Computed values

Si vacancy near the interface of SiO2 on 4H-SiC(11-20), distance to interface 2: 5.3 Å, within 4H-SiC, site coordination: 4 C by DFT (r2SCAN) (remark: one site in one model; a metastable level in HSE06; the defect moves or rebonds away from this site; the same calculation in HSE06 missed its lab check) => position of the +1/-1 charge transition level relative to the valence-band maximum of 4H-SiC 1.35 eV